Simulation summary

compound	symmetry	case	functional	remark	ballistic-limit G/W (chemical potential shift Δμ = -0.2 eV) [G₀/nm]	ballistic-limit G/W (chemical potential shift Δμ = -0.1 eV) [G₀/nm]	ballistic-limit G/W (chemical potential shift Δμ = +0.1 eV) [G₀/nm]	ballistic-limit G/W (chemical potential shift Δμ = +0.2 eV) [G₀/nm]
cubic Au	Fm3̄m, No. 225	freestanding 0.71 nm (111) film, 3-layer slab at 300 K, current in the [101̄] direction	PBEsol on rescaled r²SCAN geometries	not checked against measurements	8.44	8.90	9.19	9.16